Computed values

crystal, space group, case, method, remark, result
"Hf(NH2)Br4(a) → HfBr4(a) + NH2(a), HfN(100), Hf/N termination", -, -, harmonic transition-state theory on optB88-vdW//rev-vdW-DF2, the same calculation in rev-vdW-DF2 missed its lab check on barriers, log10 of the rate constant of the forward reaction in s⁻¹ at 200 °C 1.6; log10 of the rate constant of the forward reaction in s⁻¹ at 300 °C 3.5; log10 of the rate constant of the forward reaction in s⁻¹ at 400 °C 4.9; log10 of the backward rate constant in site⁻¹ s⁻¹ at 300 °C and unit coverages 4.7
amorphous SiO2 with 4.1 OH per nm², -, "C atom (in a molecule with no bond to the surface; bonded to 3 H and C; one of 2 alike) of intact adsorbed HNEt2, coverage 0.69 per nm²", PBEsol ΔSCF on r2SCAN+rVV10 geometries, "not checked against measurements; one small patch, and a learned potential made the glass; the surface is metastable, as it has a lower form; at best metastable, as a reacted form is lower", core-level C 1s binding-energy shift (relative to C bonded to 3 H and C in gaseous HNEt2) -0.52 eV
clean TiC(100) surface with an adsorbed Zn_2 cluster, -, not reacted with the substrate, RPBE, the same calculation in r2SCAN+rVV10 missed its lab check, ΔE(upright or heaped − flat-lying) 0.18 eV
SiC, P63mc, "W on Si's site at the Si core of the basal 30° Shockley partial, 4H polytype, Burgers vector 1/3⟨1-100⟩, line along ⟨11-20⟩, glide plane (0001), core structure: glide set, with its core atoms paired along the line, one defect per 12.3 Å of line", HSE06 on r2SCAN geometries, not checked against measurements, "equilibrium charge state q at the dislocation core for EF = E_VBM + Eg/2 1 e; equilibrium charge state q in the bulk for EF = E_VBM + Eg/2 1 e; core-site defect level (+2/+1) above bulk Ev 0.78 eV; core-site defect level (+1/0) above bulk Ev 1.75 eV; charge transition level ε(+2/+1) in the bulk, relative to the VBM 1.03 eV; charge transition level ε(+1/0) in the bulk, relative to the VBM 1.69 eV"
amorphous In-Zn-O with In:Zn = 1:3, -, "O atom (bonded to 1 In and 3 Zn; 3.12 Å from the defect) at an O vacancy with one H 3.2 Å away (charge -1; as H on metal; the missing O was bonded to 4 Zn; the metals nearest to the vacant site are Zn at 1.5 Å, Zn at 1.6 Å, Zn at 2.0 Å, Zn at 2.7 Å and Zn at 3.2 Å)", r2SCAN, "such values missed their lab check; a learned potential made the glass; it may ionize in a larger cell; metals trap two of the electrons, and in HSE06 such forms are almost never as stable as charge +1", ¹⁷O NMR quadrupolar coupling parameter C_Q -3.37 MHz; electric-field-gradient (EFG) asymmetry η 0.30
bilayer of GaSe-type GaInSe2 (Se-In-Ga-Se from the bottom) on SnSe2 sliding from AbC AbbA to AbC BccB stacking, -, "stacking listed bottom to top, anions in uppercase, layers strained to a common in-plane lattice constant", LDA, not checked against measurements, "lattice constant a 3.797 Å; change in the vacuum-to-vacuum electric potential difference, top minus bottom -8.5 mV; switchable out-of-plane polarization P_2D (half the absolute change in dipole per area) 0.038 pC/m; sliding barrier out of AbC AbbA stacking 24.10 meV per unit cell; sliding barrier per area out of AbC AbbA stacking 1.930 meV Å⁻²; E_barrier for interlayer sliding out of AbC BccB stacking 15.64 meV per unit cell"
α-quartz germanium oxide, "P3121, #152", "Se_O, dopant-favourable growth limit, (Δμ_Se, Δμ_O) = (-0.47, -2.64) eV with respect to the elements", r2SCAN with HSE06 band edges, an unsure finite-size correction; not checked against measurements, formation energy E_f of the defect with charge +3 for a Fermi level at the top of the valence band -3.76 eV
pristine a-Al2O3 after substitution of S for 14.4 O/nm², -, 1.11 nm² supercell, r2SCAN+rVV10, "a rebuilt layer, which a real surface needn't reach; one patch of a glass that a learned potential made; the slab may be too thin", E_HOMO of the slab's top half (vs. vacuum level) -6.77 eV; conduction band minimum of the slab's upper half relative to vacuum -3.85 eV
a-InGaZnO (In:Ga:Zn = 2:1:3), -, "Zn atom (bonded to 4 O; 3.21 Å from the defect) at an O vacancy holding one H (charge -1; as H on metal; the missing O was bonded to 2 In, 1 Ga and 1 Zn; nearest metals In at 1.8 Å, In at 2.2 Å, Ga at 2.4 Å, Zn at 2.8 Å and Zn at 3.4 Å)", r2SCAN, "not checked against measurements; a learned potential made the glass; it may ionize in a larger cell; metals trap two of the electrons, and in HSE06 such forms are almost never as stable as charge +1; includes a lasting rearrangement of the glass; without the cell's charged background, about 0.2 eV higher per unit of positive charge; with the core hole its sign may differ", "initial-state Zn 1s core-level binding energy shift relative to the Zn average in the defect-free film 0.14 eV; ΔEB(Zn 1s, initial state) with respect to the same site in the defect-free cell 0.02 eV"
"H3PO4-assisted aqueous-phase reaction Ge(GeH3)3-GeH3 + H2O (Ge–Ge cleavage, Ge cluster model)", -, "1 M etchant, +3 explicit H2O, direct reaction, no adduct formed", LC-ωPBE-D3(BJ)/SMD//B3LYP-D4, this method missed its lab check; a structure keeps a stray imaginary mode, "relative Gibbs energy of the post-reaction complex (25 °C, separated reactants as zero) 58.0 kJ mol⁻¹"
"F-substituted GaN(0001) (1.9 N per nm² → 3 F each, F/Ga_top = 3/4)", -, "reaction N(surface) + 3 HF(g) → 3 F(surface) + NH3(g), 1.05 nm² supercell", RPBE//r2SCAN+rVV10, not checked against measurements; the polar slab has an unscreened field, "coverage-averaged reaction energy, 0 → this coverage -1.51 eV; mean ΔE_rxn from 1.0 nm⁻² up to this coverage -1.21 eV"
perovskite SrZrO3 supercell of 8 formula units with 1 Zr replaced by Mg and 1 O removed, -, "space group P1, fully optimized lattice, most stable atomic arrangement found", HSE06 on r2SCAN+rVV10 geometries, not checked against measurements, theoretical electronic band gap 4.52 eV
scandium trialuminide, "Pm-3m, #221", "chlorine atoms randomly occupying aluminum lattice sites, 5.8 defects per 100 lattice sites, i.e. 8% of the Al sublattice, static lattice, directionally averaged", LDA + Kubo-Greenwood on PBEsol geometries, many defects may have changed form on relaxing, residual resistivity ρ0 98.9 μΩ cm; residual resistivity per unit defect concentration 17 μΩ cm per % of sites
gas-phase formation of SiBr2(NH2)2 and HBr from SiBr3NH2 and NH3 by protonolysis, -, -, transition-state theory with Eckart tunneling on ωB97M-V//ωB97X-D3(BJ), this method missed its lab check on rates, common logarithm of the limiting high-pressure reaction probability per collision at 100 °C -7.6; common logarithm of the limiting high-pressure reaction probability per collision at 200 °C -7.2; common logarithm of the limiting high-pressure reaction probability per collision at 300 °C -6.8; common logarithm of the limiting high-pressure reaction probability per collision at 400 °C -6.6
Ga2O3 (amorphous), -, "O atom (bonded to 4 Ga; 3.47 Å from the defect) at an O vacancy holding one H (charge +1; as H on metal; the missing O was bonded to 3 Ga; nearest metals Ga at 1.9 Å, Ga at 2.2 Å, Ga at 2.6 Å, Ga at 2.7 Å and Ga at 2.9 Å)", LAK on r2SCAN geometries, such values missed their lab check; a learned potential made the glass, ¹⁷O NMR quadrupolar coupling parameter C_Q 2.30 MHz
(CH3)3CNH2 on Me-amd-precovered Ir(111) (2.5 Me-amd/nm²), -, "1.61 nm² cell, Me-amd: N,N'-dimethylacetamidinate", RPBE//rev-vdW-DF2, the same calculation in rev-vdW-DF2 missed its lab check on clean surfaces, binding energy to the surface (negative if bound) 0.89 eV
w-aluminium nitride, -, "Y_Al-Ti_Al complex, charge -1, spin 1, about Cs symmetry, nucleus: N with 2 Al at 1.81 Å, 1 Y at 2.12 Å and 1 Ti at 2.18 Å, 2.18 Å from the atom with the most spin", r2SCAN on HSE06 geometries, -, e²Qq/h (¹⁴N) -1.27 MHz; spin-up minus spin-down electron count in the atom's Voronoi cell 0.058 electrons
cobalt metal, "P63/mmc, #194", "(0001) cleavage with B occupying interstitial sites on the fracture plane, B areal density 4.78 nm⁻², i.e. 1 per 4 in-plane primitive cells, uncharged cell, interlayer spacing 1.98 Å at the cut", PBEsol, -, traction at a rigid opening displacement of 2.2 Å 5.99 GPa
shorted MFM stack of RhAl(110)/o-Hf0.5Zr0.5O2(001) (Pca21)/RhAl(110), -, "8-cation-layer film, cation-ordered, RhAl electrodes (CsCl structure) strained to the film's lattice, monodomain, sharp interfaces, polarization referenced to the cubic fluorite phase", PBEsol on r2SCAN+rVV10 geometries, the same calculation in HSE06 missed its lab check, Schottky barrier for electrons ΦBn (P toward the contact) 1.93 eV
initially clean Cu(111) surface with F at a coverage of 6.1 × 10¹⁴ cm⁻², -, "recoil ejection of F from the surface, F knocked outward at 0° to the surface normal, no atom higher, 3 F-Cu bonds to the substrate, 0.66 nm² supercell at 0 K", r2SCAN molecular dynamics, not checked against measurements, "residual outward Ek of escaped F (est., E_recoil = 4.32 eV) 0.15 eV; residual outward Ek of escaped F (est., E_recoil = 5.934 eV) 1.80 eV"
tantalum trialuminide, "I4/mmm, #139", "D0₂₂, shear (110)/[1-11], all other stress components relaxed", r2SCAN, -, Ta-Al bond length (most elongated bond of this type) under a shear strain of 17.5% 3.159 Å
rock-salt magnesia, -, "V_Mg-N_O complex, charge -1, spin 1, about C2v symmetry, nucleus: N with 5 Mg at 2.19 to 2.24 Å, part of the defect and with the most spin", HSE06, -, Np↑ − Np↓ in the atom's PAW sphere 1.070 electrons
t-HfO2 (space group P42/nmc) co-doped with 6.25% Y and 6.25% Gd on cation sites plus 3.12% compensating V_O per O site, -, "cell and ions relaxed to zero stress, single Hf28Y2Gd2O62 SQS cell", r2SCAN+rVV10, "the tetragonal cell is distorted, and is tetragonal only on average", average length of bonds to O 2.153 Å
parallel bilayer of GaSe-type AlSe on GaSe in AbbA CaaC stacking, -, "stacking listed bottom to top, anions in uppercase, layers strained to a common in-plane lattice constant", rev-vdW-DF2, not checked against measurements, valence band edge referenced to the upper vacuum level -5.693 eV; conduction band edge Ec relative to the vacuum level on the upper side -4.122 eV